Simulation summary

TiPtRhZn [I-4m2] | DFT (PBEsol) | volume: 14.0 Å³ per atom